Calculations on the (211) A15 V3As surface with r²SCAN yield a surface energy of 2.34 J/m2.
Calculations on the (021) surface of ScNiGa2 (space group Cmcm) (no spin) with r²SCAN yield a surface energy of 1.62 J/m2.
With r²SCAN, we obtain for the (0001) alpha-CuVO3 surface a surface energy of 0.47 J/m2.
Calculations on a (101)-oriented surface of yttrium copper antimonide YCuSb2 (space group No. 129) with PBEsol yield a surface energy of 0.87 J/m2.